{"formula": "MnSe", "sg": "Pmc21", "xc": "DFT (PBE)", "largest spin moment on one atom [μB]": 4.434}